crystal, functional, remark, energy relative to the free gas (dissociated) [eV]
one HCl molecule on free-standing monolayer h-BN with a triangular nine-atom hole (six B and three N) whose 9 rim atoms each carry one H, r²SCAN+rVV10, "r2SCAN+rVV10 missed its lab check on the few such cases measured; Cl comes free of the sheet; one such state, which may not be the lowest", -0.55